First-principles data

Mg4CsSbAs2 (P4/mmm) by DFT (LDA) => hole effective mass (harmonic mean over directions) 0.392 m0, G_H 20.93 GPa, aggregate Young's modulus Y (VRH) 51.71 GPa, elastic constant C11 79.40 GPa, elastic constant C12 17.53 GPa
MnCa2I6 (P-31m) by r2SCAN+rVV10 (remark: doubtful) => hole effective mass (harmonic mean over directions) 1.093 m0
Mg5SrP4 (P-3m1) by DFT-PBEsol => hole effective mass (harmonic mean over directions) 0.306 m0
Zr3HfO8 (C222) by DFT-PBEsol (remark: doubtful) => hole effective mass (harmonic mean over directions) 1.152 m0
cadmium selenide (R-3m) by vdW-DF-cx => hole effective mass (harmonic mean over directions) 0.328 m0; vs experiment: CdSe (P63mc): hole mass = 0.6 m_e (density-of-states)
Tl2ScYSe4 (P1) by DFT-r2SCAN => hole effective mass (harmonic mean over directions) 0.269 m0, energy relative to the P2/m ordering -2.540 meV/atom
H3Se2 (P1), under 4 GPa pressure by r2SCAN+D3(BJ) => hole effective mass (harmonic mean over directions) 0.771 m0
AuSr2LiO4 (P4/mmm), (001) biaxial strain, ε = -2% by DFT-PBEsol => hole effective mass (harmonic mean over directions) 1.242 m0, energy difference ΔE with respect to the unstrained lattice 10.47 meV/atom, average in-plane stress (σ_xx + σ_yy)/2 (tensile > 0) -6.260 GPa
K2I3BrF2 (I4mm) by DFT-PBEsol => hole effective mass (harmonic mean over directions) 1.020 m0, elastic constant C11 15.95 GPa, elastic constant C12 15.83 GPa, elastic constant C13 5.64 GPa, elastic constant C33 75.81 GPa
CH7N7O4 (Pc), (001) biaxial strain, ε = -1% by HISS (remark: doubtful) => hole effective mass (harmonic mean over directions) 3.792 m0
monoclinic AgCNS, under uniaxial strain of -3% in the [100] direction by DFT-r2SCAN => hole effective mass (harmonic mean over directions) 1.421 m0, energy difference ΔE with respect to the unstrained lattice 0.530 meV/atom, applied uniaxial stress (σ > 0 for tension) -0.271 GPa
MgCu2SiSe4 (Pmn21), +1.5% biaxial strain in the (010) plane by DFT-PBEsol (remark: doubtful) => hole effective mass (harmonic mean over directions) 0.359 m0
Ge3Bi2Te6 (R-3m), shear strain of +5.4% between the [1-100] and [0001] directions by rev-vdW-DF2 => hole effective mass (harmonic mean over directions) 0.111 m0, energy difference ΔE with respect to the unstrained lattice 4.909 meV/atom, shearing stress (τ) 0.393 GPa
Ga4Se3S (Cm), shear strain of +0.75% between the [010] and [100] directions by rev-vdW-DF2 => hole effective mass (harmonic mean over directions) 0.246 m0, energy difference ΔE with respect to the unstrained lattice 0.048 meV/atom, shearing stress (τ) 0.086 GPa
C26H26S2 (P-1), under 1 GPa pressure by mTASK (remark: doubtful) => hole effective mass (harmonic mean over directions) 1.790 m0
HfO3 (Cmcm), (010) biaxial strain, ε = +0.5% by r2SCAN+D3(BJ) (remark: doubtful) => hole effective mass (harmonic mean over directions) 3.311 m0
Mg3ZnPb2S4Se2 (P1), +1.5% biaxial strain in the (001) plane by DFT-PBEsol => hole effective mass (harmonic mean over directions) 1.156 m0, energy difference ΔE with respect to the unstrained lattice 1.586 meV/atom, average in-plane stress (σ_xx + σ_yy)/2 (tensile > 0) 0.703 GPa
TlAuCl4 (C2/m) by SCAN (remark: doubtful) => hole effective mass (harmonic mean over directions) 1.637 m0
Al8PAs3Sb4 (C2) by DFT-r2SCAN => hole effective mass (harmonic mean over directions) 0.280 m0
C7H9N (Fdd2) by r2SCAN+D3(BJ) (remark: doubtful) => hole effective mass (harmonic mean over directions) 3.576 m0
CaF2 (Fm-3m), +0.5% uniaxial strain along [111] by DFT-PBEsol => hole effective mass (harmonic mean over directions) 1.933 m0, energy difference ΔE with respect to the unstrained lattice 0.088 meV/atom, applied uniaxial stress (σ > 0 for tension) 0.430 GPa
Ba10N4SeS3 (P1) by DFT-r2SCAN => hole effective mass (harmonic mean over directions) 2.938 m0, G_H 13.32 GPa, aggregate Young's modulus Y (VRH) 35.11 GPa, Poisson's ratio (Voigt–Reuss–Hill average) 0.317, v_L (polycrystal) 3.233 km/s
C10H7F2N3O (P-1), under 2 GPa pressure by HSE03 (remark: doubtful) => hole effective mass (harmonic mean over directions) 1.907 m0
Ag2PbGeO4 (I222), under 8 GPa pressure by DFT-r2SCAN => hole effective mass (harmonic mean over directions) 0.865 m0
dry ice (carbon dioxide), under 0.5 GPa pressure by v2-sregTM (remark: doubtful) => hole effective mass (harmonic mean over directions) 4.812 m0
Ge3Si3N8 (R3) by AM05 (remark: doubtful) => hole effective mass (harmonic mean over directions) 1.446 m0
FeLa2LiO6 (R-3), (11-20) biaxial strain, ε_∥ = -3%, ε_⊥ = 0 by HSEsol (remark: not the ground state) => hole effective mass (harmonic mean over directions) 1.268 m0, largest atomic spin magnetic moment 2.619 μ_B
Li2GeSe3 (Cc) by TASK (remark: doubtful) => hole effective mass (harmonic mean over directions) 0.793 m0
Hg2Cd3S5 (Imm2), (001) biaxial strain, ε = +1.5% by DFT-PBEsol (remark: doubtful: the gap is so narrow that the bands may be inverted) => hole effective mass (harmonic mean over directions) 0.117 m0
C6H2B2Cl2O4 (P-1) by rVV10 (remark: doubtful) => hole effective mass (harmonic mean over directions) 1.899 m0
TaAuBr6 (R-3), under 8 GPa pressure by DFT-PBEsol (remark: doubtful) => hole effective mass (harmonic mean over directions) 0.389 m0
kyanite (Al2SiO5), under uniaxial strain of +3% in the [010] direction by DFT-PBEsol => hole effective mass (harmonic mean over directions) 2.878 m0, energy difference ΔE with respect to the unstrained lattice 7.409 meV/atom, applied uniaxial stress (σ > 0 for tension) 8.758 GPa